formula; symmetry; experiment; functional; remark; result
LiBC7; Pnma; -; r2SCAN meta-GGA; -; formation energy -0.07 eV per atom
AlSiCN(11-20); P3m1; -; r2SCAN meta-GGA; -; ionization energy 5.35 eV
MnFeO2(OH); P21/m; -; r²SCAN+U+rVV10; -; computed band gap 1.06 eV
rhombohedral Y2Fe17N3; R-3m; Y2Fe17N3 (phase not stated): saturation magnetisation 1.47 T; r2SCAN meta-GGA; -; "largest atomic moment 3.01 μB; magnetisation 1.88 T; size of the spin polarisation at Fermi level 10 %; lead of parallel spins over the best other order 158 meV per magnetic atom"
SrCoO2F; P21/m; -; HSE06 hybrid DFT; -; "largest atomic moment 2.77 μB; magnetisation 0.00 T; lead of parallel spins over the best other order -108 meV per magnetic atom"
NiCu2GeP4; P1; -; r²SCAN+rVV10; -; volume 15.5 Å³ per atom
ErNi2ScO5; P-1; -; r²SCAN+U; 4f moments left out; "largest atomic moment 1.67 μB; magnetisation 0.00 T; lead of parallel spins over the best other order -79 meV per magnetic atom"
Sr4CoFeN4; Cm; -; r2SCAN meta-GGA; -; formation energy -0.69 eV per atom
Ba2Fe2O5(010); Ama2; -; r2SCAN meta-GGA; -; surface energy 0.72 J/m²
NbOF; P4/mmm; -; r2SCAN meta-GGA; -; "density 4.61 g/cm³; energy above competing phases 81 meV/atom; cohesive energy 6.15 eV/atom; states at Fermi level 0.25 per eV per atom"
α-B2O3(10-11); P3121; -; r2SCAN meta-GGA; -; ionization energy 8.48 eV
BiCuNi2O6; C2/m; -; r²SCAN+U+rVV10; -; magnetic moment 0.00 μB per atom
Bi3Mn3O11; Pn-3; -; r²SCAN+U; -; "largest atomic moment 2.61 μB; magnetisation 0.49 T; lead of parallel spins over the best other order 44 meV per magnetic atom"
Cr5Si3(101); I4/mcm; -; r2SCAN meta-GGA; -; work function 4.40 eV
CrNb5O6; P4/mmm; -; r2SCAN meta-GGA; -; "shear modulus 144 GPa; Young's modulus 362 GPa"
Cu2Mo2Te5; P3; -; r²SCAN+rVV10; -; magnetic moment 0.00 μB per atom